Ga3AlN4 in I-42m, temperature: 300; Boltzmann equation in PET-MAD, on a structure that the potential relaxed and DFT didn't; relative coherence contribution to the lattice thermal conductivity at 300 K (BTE, machine-learned potential): 0.12 %; fraction of the scattering of heat-carrying phonons arising from four-phonon (4ph) processes at 300 K in a Boltzmann transport calculation with a machine learning interatomic potential (MLIP): 2.7 %; phonon mean free path at 50% cumulative lattice thermal conductivity at 300 K (BTE, machine-learning potential): 365.6 nm; BTE-calculated a-axis lattice thermal conductivity κL at T = 300 K using a machine learning potential (MLP): 121.76 W/(m·K); bb component of the lattice thermal conductivity tensor at 300 K (BTE with MLIP force constants): 121.76 W/(m·K); κL along c at 300 K (MLIP-BTE): 115.30 W/(m·K)
HfZnLuN3 in R3m, temperature: 300; Boltzmann equation in PET-MAD, on a structure that the potential relaxed and DFT didn't; relative coherence contribution to the lattice thermal conductivity at 300 K (BTE, machine-learned potential): 2.00 %; fraction of the scattering of heat-carrying phonons arising from four-phonon (4ph) processes at 300 K in a Boltzmann transport calculation with a machine learning interatomic potential (MLIP): 8.0 %; phonon mean free path at 50% cumulative lattice thermal conductivity at 300 K (BTE, machine-learning potential): 47.3 nm; BTE-calculated a-axis lattice thermal conductivity κL at T = 300 K using a machine learning potential (MLP): 11.99 W/(m·K); bb component of the lattice thermal conductivity tensor at 300 K (BTE with MLIP force constants): 11.99 W/(m·K); κL along c at 300 K (MLIP-BTE): 9.87 W/(m·K)
Ga4ZnP4S in R3m, temperature: 300, grain: 20; Boltzmann equation in PET-MAD, on a structure that the potential relaxed and DFT didn't; relative coherence contribution to the lattice thermal conductivity at 300 K (BTE, machine-learned potential): 0.60 %; fraction of the scattering of heat-carrying phonons arising from four-phonon (4ph) processes at 300 K in a Boltzmann transport calculation with a machine learning interatomic potential (MLIP): 11.2 %; phonon mean free path at 50% cumulative lattice thermal conductivity at 300 K (BTE, machine-learning potential): 451.7 nm; BTE-calculated a-axis lattice thermal conductivity κL at T = 300 K using a machine learning potential (MLP): 34.30 W/(m·K); bb component of the lattice thermal conductivity tensor at 300 K (BTE with MLIP force constants): 34.30 W/(m·K); κL along c at 300 K (MLIP-BTE): 30.11 W/(m·K)
PtTiSi in F-43m, temperature: 300; Boltzmann equation in PET-MAD, on a structure that the potential relaxed and DFT didn't; relative coherence contribution to the lattice thermal conductivity at 300 K (BTE, machine-learned potential): 0.65 %; fraction of the scattering of heat-carrying phonons arising from four-phonon (4ph) processes at 300 K in a Boltzmann transport calculation with a machine learning interatomic potential (MLIP): 3.5 %; phonon mean free path at 50% cumulative lattice thermal conductivity at 300 K (BTE, machine-learning potential): 186.4 nm; BTE-calculated a-axis lattice thermal conductivity κL at T = 300 K using a machine learning potential (MLP): 36.96 W/(m·K); bb component of the lattice thermal conductivity tensor at 300 K (BTE with MLIP force constants): 36.96 W/(m·K); κL along c at 300 K (MLIP-BTE): 36.96 W/(m·K)
Cu3AgNa2O6 in C2/m, temperature: 300; Boltzmann equation in PET-MAD, on a structure that the potential relaxed and DFT didn't; relative coherence contribution to the lattice thermal conductivity at 300 K (BTE, machine-learned potential): 4.00 %; fraction of the scattering of heat-carrying phonons arising from four-phonon (4ph) processes at 300 K in a Boltzmann transport calculation with a machine learning interatomic potential (MLIP): 15.0 %; phonon mean free path at 50% cumulative lattice thermal conductivity at 300 K (BTE, machine-learning potential): 16.1 nm; BTE-calculated a-axis lattice thermal conductivity κL at T = 300 K using a machine learning potential (MLP): 2.50 W/(m·K); bb component of the lattice thermal conductivity tensor at 300 K (BTE with MLIP force constants): 25.57 W/(m·K); κL along c at 300 K (MLIP-BTE): 2.82 W/(m·K)
ZnMg2N2 in I4/mmm, temperature: 300, grain: 20; Boltzmann equation in PET-MAD, on a structure that the potential relaxed and DFT didn't; relative coherence contribution to the lattice thermal conductivity at 300 K (BTE, machine-learned potential): 0.42 %; fraction of the scattering of heat-carrying phonons arising from four-phonon (4ph) processes at 300 K in a Boltzmann transport calculation with a machine learning interatomic potential (MLIP): 6.2 %; phonon mean free path at 50% cumulative lattice thermal conductivity at 300 K (BTE, machine-learning potential): 72.6 nm; BTE-calculated a-axis lattice thermal conductivity κL at T = 300 K using a machine learning potential (MLP): 37.74 W/(m·K); bb component of the lattice thermal conductivity tensor at 300 K (BTE with MLIP force constants): 37.74 W/(m·K); κL along c at 300 K (MLIP-BTE): 46.32 W/(m·K)
Re3CrBaLi3B8P16 in R3m, temperature: 300; Boltzmann equation in PET-MAD, on a structure that the potential relaxed and DFT didn't; relative coherence contribution to the lattice thermal conductivity at 300 K (BTE, machine-learned potential): 28.25 %; fraction of the scattering of heat-carrying phonons arising from four-phonon (4ph) processes at 300 K in a Boltzmann transport calculation with a machine learning interatomic potential (MLIP): 7.1 %; phonon mean free path at 50% cumulative lattice thermal conductivity at 300 K (BTE, machine-learning potential): 5.0 nm; BTE-calculated a-axis lattice thermal conductivity κL at T = 300 K using a machine learning potential (MLP): 1.92 W/(m·K); bb component of the lattice thermal conductivity tensor at 300 K (BTE with MLIP force constants): 1.92 W/(m·K); κL along c at 300 K (MLIP-BTE): 0.45 W/(m·K)
SnPtScLi in F-43m, temperature: 300, grain: 50; Boltzmann equation in PET-MAD, on a structure that the potential relaxed and DFT didn't; relative coherence contribution to the lattice thermal conductivity at 300 K (BTE, machine-learned potential): 5.14 %; fraction of the scattering of heat-carrying phonons arising from four-phonon (4ph) processes at 300 K in a Boltzmann transport calculation with a machine learning interatomic potential (MLIP): 7.4 %; phonon mean free path at 50% cumulative lattice thermal conductivity at 300 K (BTE, machine-learning potential): 40.0 nm; BTE-calculated a-axis lattice thermal conductivity κL at T = 300 K using a machine learning potential (MLP): 3.56 W/(m·K); bb component of the lattice thermal conductivity tensor at 300 K (BTE with MLIP force constants): 3.56 W/(m·K); κL along c at 300 K (MLIP-BTE): 3.56 W/(m·K)
PbCs2Ge in P-42c, temperature: 300; Boltzmann equation in PET-MAD, on a structure that the potential relaxed and DFT didn't; relative coherence contribution to the lattice thermal conductivity at 300 K (BTE, machine-learned potential): 47.48 %; fraction of the scattering of heat-carrying phonons arising from four-phonon (4ph) processes at 300 K in a Boltzmann transport calculation with a machine learning interatomic potential (MLIP): 11.7 %; phonon mean free path at 50% cumulative lattice thermal conductivity at 300 K (BTE, machine-learning potential): 21.6 nm; BTE-calculated a-axis lattice thermal conductivity κL at T = 300 K using a machine learning potential (MLP): 0.18 W/(m·K); bb component of the lattice thermal conductivity tensor at 300 K (BTE with MLIP force constants): 0.18 W/(m·K); κL along c at 300 K (MLIP-BTE): 0.15 W/(m·K)
Ba11InSb9 in Iba2, temperature: 300; Boltzmann equation in PET-MAD, on a structure that the potential relaxed and DFT didn't; relative coherence contribution to the lattice thermal conductivity at 300 K (BTE, machine-learned potential): 41.49 %; fraction of the scattering of heat-carrying phonons arising from four-phonon (4ph) processes at 300 K in a Boltzmann transport calculation with a machine learning interatomic potential (MLIP): 7.1 %; phonon mean free path at 50% cumulative lattice thermal conductivity at 300 K (BTE, machine-learning potential): 20.2 nm; BTE-calculated a-axis lattice thermal conductivity κL at T = 300 K using a machine learning potential (MLP): 0.43 W/(m·K); bb component of the lattice thermal conductivity tensor at 300 K (BTE with MLIP force constants): 0.39 W/(m·K); κL along c at 300 K (MLIP-BTE): 0.47 W/(m·K)
Bi2Ba2O7 in Imma, temperature: 300; Boltzmann equation in PET-MAD, on a structure that the potential relaxed and DFT didn't; relative coherence contribution to the lattice thermal conductivity at 300 K (BTE, machine-learned potential): 12.97 %; fraction of the scattering of heat-carrying phonons arising from four-phonon (4ph) processes at 300 K in a Boltzmann transport calculation with a machine learning interatomic potential (MLIP): 6.6 %; phonon mean free path at 50% cumulative lattice thermal conductivity at 300 K (BTE, machine-learning potential): 40.6 nm; BTE-calculated a-axis lattice thermal conductivity κL at T = 300 K using a machine learning potential (MLP): 3.53 W/(m·K); bb component of the lattice thermal conductivity tensor at 300 K (BTE with MLIP force constants): 3.48 W/(m·K); κL along c at 300 K (MLIP-BTE): 2.58 W/(m·K)
SnO2 in Pbcn, temperature: 300; Boltzmann equation in PET-MAD, on a structure that the potential relaxed and DFT didn't; relative coherence contribution to the lattice thermal conductivity at 300 K (BTE, machine-learned potential): 0.98 %; fraction of the scattering of heat-carrying phonons arising from four-phonon (4ph) processes at 300 K in a Boltzmann transport calculation with a machine learning interatomic potential (MLIP): 2.4 %; phonon mean free path at 50% cumulative lattice thermal conductivity at 300 K (BTE, machine-learning potential): 98.2 nm; BTE-calculated a-axis lattice thermal conductivity κL at T = 300 K using a machine learning potential (MLP): 27.20 W/(m·K); bb component of the lattice thermal conductivity tensor at 300 K (BTE with MLIP force constants): 25.23 W/(m·K); κL along c at 300 K (MLIP-BTE): 31.15 W/(m·K); vs measured: SnO2 (rutile, P42/mnm): thermal conductivity = 55 W/(m K) (in the basal plane); SnO2 (tetragonal, P42/mnm): thermal conductivity = 51.4 W/(m K) (single crystal, along c, 298 K, laser flash)
La2RbCsSi2O8 in P21, temperature: 300; Boltzmann equation in PET-MAD, on a structure that the potential relaxed and DFT didn't; relative coherence contribution to the lattice thermal conductivity at 300 K (BTE, machine-learned potential): 26.00 %; fraction of the scattering of heat-carrying phonons arising from four-phonon (4ph) processes at 300 K in a Boltzmann transport calculation with a machine learning interatomic potential (MLIP): 6.0 %; phonon mean free path at 50% cumulative lattice thermal conductivity at 300 K (BTE, machine-learning potential): 8.3 nm; BTE-calculated a-axis lattice thermal conductivity κL at T = 300 K using a machine learning potential (MLP): 1.30 W/(m·K); bb component of the lattice thermal conductivity tensor at 300 K (BTE with MLIP force constants): 1.50 W/(m·K); κL along c at 300 K (MLIP-BTE): 1.04 W/(m·K)
HgIn2SnP4 in I-42m, temperature: 300, grain: 50; Boltzmann equation in PET-MAD, on a structure that the potential relaxed and DFT didn't; relative coherence contribution to the lattice thermal conductivity at 300 K (BTE, machine-learned potential): 0.77 %; fraction of the scattering of heat-carrying phonons arising from four-phonon (4ph) processes at 300 K in a Boltzmann transport calculation with a machine learning interatomic potential (MLIP): 20.3 %; phonon mean free path at 50% cumulative lattice thermal conductivity at 300 K (BTE, machine-learning potential): 108.6 nm; BTE-calculated a-axis lattice thermal conductivity κL at T = 300 K using a machine learning potential (MLP): 8.63 W/(m·K); bb component of the lattice thermal conductivity tensor at 300 K (BTE with MLIP force constants): 8.63 W/(m·K); κL along c at 300 K (MLIP-BTE): 8.15 W/(m·K)
Rh2CuKO4 in P-3m1, temperature: 300; Boltzmann equation in PET-MAD, on a structure that the potential relaxed and DFT didn't; relative coherence contribution to the lattice thermal conductivity at 300 K (BTE, machine-learned potential): 1.00 %; fraction of the scattering of heat-carrying phonons arising from four-phonon (4ph) processes at 300 K in a Boltzmann transport calculation with a machine learning interatomic potential (MLIP): 12.0 %; phonon mean free path at 50% cumulative lattice thermal conductivity at 300 K (BTE, machine-learning potential): 61.6 nm; BTE-calculated a-axis lattice thermal conductivity κL at T = 300 K using a machine learning potential (MLP): 43.08 W/(m·K); bb component of the lattice thermal conductivity tensor at 300 K (BTE with MLIP force constants): 43.08 W/(m·K); κL along c at 300 K (MLIP-BTE): 14.17 W/(m·K)
Sn13Te10S3 in R3, temperature: 300; Boltzmann equation in PET-MAD, on a structure that the potential relaxed and DFT didn't; relative coherence contribution to the lattice thermal conductivity at 300 K (BTE, machine-learned potential): 36.05 %; fraction of the scattering of heat-carrying phonons arising from four-phonon (4ph) processes at 300 K in a Boltzmann transport calculation with a machine learning interatomic potential (MLIP): 6.8 %; phonon mean free path at 50% cumulative lattice thermal conductivity at 300 K (BTE, machine-learning potential): 18.6 nm; BTE-calculated a-axis lattice thermal conductivity κL at T = 300 K using a machine learning potential (MLP): 0.99 W/(m·K); bb component of the lattice thermal conductivity tensor at 300 K (BTE with MLIP force constants): 0.99 W/(m·K); κL along c at 300 K (MLIP-BTE): 0.71 W/(m·K)